{"formula": "PtNiGe₂", "sg": "No. 31", "case": "-2% uniaxial strain along [010]", "xc": "GGA-PBEsol", "near-Fermi-level density of states (DOS, window half-width ≈ 0.2 eV) [states/eV per atom]": 0.341, "strain-induced change in total energy [meV per atom]": 2.483, "stress along the uniaxial loading direction (positive for tension) [GPa]": -2.511}
{"formula": "GeSiCSn", "sg": "No. 25", "case": "at 16 GPa", "xc": "GGA-PBEsol", "near-Fermi-level density of states (DOS, window half-width ≈ 0.2 eV) [states/eV per atom]": 0.225, "avg. Fermi velocity v_F [10⁵ m/s]": 9.032}
{"formula": "VWSe₂S₂", "sg": "No. 156", "xc": "LDA", "near-Fermi-level density of states (DOS, window half-width ≈ 0.2 eV) [states/eV per atom]": 0.593}
{"formula": "BiSbS₃", "sg": "No. 71", "case": "at 6 GPa", "xc": "LDA", "near-Fermi-level density of states (DOS, window half-width ≈ 0.2 eV) [states/eV per atom]": 0.326}
{"formula": "V₄P₂O", "sg": "No. 187", "xc": "r²SCAN", "near-Fermi-level density of states (DOS, window half-width ≈ 0.2 eV) [states/eV per atom]": 1.090}
{"formula": "Ca₃TaCAs₂", "sg": "No. 187", "xc": "rSCAN", "near-Fermi-level density of states (DOS, window half-width ≈ 0.2 eV) [states/eV per atom]": 0.525}
{"formula": "MoSiC₂", "sg": "No. 156", "case": "+0.8% biaxial strain in the (0001) plane", "xc": "LDA", "remark": "doubtful", "near-Fermi-level density of states (DOS, window half-width ≈ 0.2 eV) [states/eV per atom]": 0.293}
{"formula": "Ba2RuVO6", "sg": "P4/mmm", "case": "+2% uniaxial strain along [110], other dimensions held", "xc": "GGA-PBE", "near-Fermi-level density of states (DOS, window half-width ≈ 0.2 eV) [states/eV per atom]": 0.338, "highest spin moment of any atom [μ_B]": 1.005, "strain-induced change in total energy [meV per atom]": 4.225, "stress along the uniaxial loading direction (positive for tension) [GPa]": 5.392}